{"formula": "CuHgInTe3", "sg": "C2221, no. 20", "xc": "r2SCAN", "mean atomic volume [Å^3/atom]": 32.0}
{"formula": "Ca2HfO4", "sg": "Pbca", "xc": "r2SCAN", "mean atomic volume [Å^3/atom]": 13.8}
{"formula": "zinc blende SnGe", "xc": "r2SCAN+rVV10", "mean atomic volume [Å^3/atom]": 28.4}
{"formula": "FeNiCuGe2", "sg": "Pmma", "xc": "r2SCAN", "mean atomic volume [Å^3/atom]": 13.1}
{"formula": "YNiGa4", "sg": "Cmcm", "xc": "r2SCAN", "mean atomic volume [Å^3/atom]": 16.8}
{"formula": "Sr2PO3N", "sg": "Pnma, no. 62", "xc": "r2SCAN", "mean atomic volume [Å^3/atom]": 13.9}
{"formula": "LiNi2S2", "sg": "P-3m1, no. 164", "xc": "r2SCAN", "mean atomic volume [Å^3/atom]": 14.2}
{"formula": "DyPdPb", "sg": "P-62m, no. 189", "xc": "r2SCAN", "mean atomic volume [Å^3/atom]": 22.4}